Calculated properties

r2SCAN predicts that an O atom (bonded to 2 In and 1 Zn; 3.70 Å from the defect) at an O vacancy (charge 0; the missing O was bonded to 2 In and 1 Ga; nearest metals Ga at 1.6 Å, In at 1.8 Å, In at 2.4 Å, Ga at 3.3 Å and Zn at 3.4 Å) in amorphous InGaZnO4 generated with a cooling rate of 3 K/ps (remark: not checked against measurements; a learned potential made the glass; with the core hole its sign may differ) has an O 1s binding energy shift without final-state effects, relative to the O average in the defect-free film of -0.44 eV and an initial-state O 1s core-level binding energy shift relative to the same atom in the defect-free structure of 0.01 eV.